We ran r2SCAN+rVV10 on Ni2AgSn4(10-11) surface in R-3m (10.9 Å slab) and found that its E_vac − EF is 4.47 eV.